Simulation summary

| Formula | Symmetry | Case | Method | Remark | Result | expt. |
|---|---|---|---|---|---|---|
| tetragonal GeS2 | P42/nmc, #137 | substitutional vanadium impurity at the germanium site, 1 of 8 replaced | HSE06+D3(BJ) | - | calculated maximum bandgap in the neighbourhood of the Fermi energy 1.794 eV; calculated HOMO-LUMO gap 1.794 eV; net spin magnetization integrated over the cell 1 μB; max. atomic spin moment ms 1.010 μB | undoped GeS2 (phase not stated): band gap 3.4 eV |
| orthorhombic Cr3Rh5 | Amm2, #38 | - | r2SCAN | doubtful | formation energy per atom -0.1 eV/atom | - |
| La2PbI2 | R-3m | sheet, 1 layer | r2SCAN+rVV10+SOC | - | formation energy per atom -1.5 eV/atom | - |
| rhombohedral InAl3P3As | R3m, #160 | neutral indium vacancy (V_In), periodic cell with 32 atoms | r2SCAN | - | mean outward NN displacement Δr around the defect -0.143 Å; maximum host-atom displacement Δr_max 0.242 Å | - |
| K2GeF6 | P-3m1 | - | HSE06@PBE | - | calculated electronic band gap 8.5 eV | - |
| monoclinic HfZr3NbN5 | Cm, #8 | substitutional oxygen impurity at the nitrogen site (O_N) (site 5 of 5), 1 of 15 replaced | PBEsol | - | ΔE_sub -1.4 eV | - |
| Ba2N2F | C2/c | (010) surface, 8.2 Å film | HSE06 | - | calculated electronic band gap 0.6 eV | - |
| Pt8Ga | I4/mmm | - | HSE06 | - | calculated electronic band gap 0.0 eV | - |
| triclinic Ti2CN | P-1, #2 | substitutional oxygen impurity at the carbon site (O_C) (site 1 of 2), 1 of 6 replaced | r2SCAN+D3(BJ) | - | density of states N(E) averaged over approximately EF ± 0.4 eV 0.348 states/eV per atom | - |
| tetragonal Ca4MgGa3 | P4/mmm, #123 | substitutional mercury impurity at the gallium site (Hg_Ga) (site 1 of 3), 1 of 12 replaced | r2SCAN+SOC | doubtful: it includes the strain energy of another functional's geometry | ΔE_sub -0.4 eV | - |
| monoclinic PbMn2I6 | C2/m, #12 | isolated sheet, 1-layer-thick film | r2SCAN+rVV10 | - | formation energy per atom -1.0 eV/atom | - |
| Ba2HfNbO6 | Fm-3m | - | r2SCAN | - | V/N 14 Å³ per atom | - |